DFT results

compound, space group, system, functional, result
boron nitride (BN), -, atomically thin sheet, PBE0@PBE, theoretical band gap 6.33 eV
MoVGe4, Pmc21, -, rSCAN, average volume per atom 15.4 Å³/atom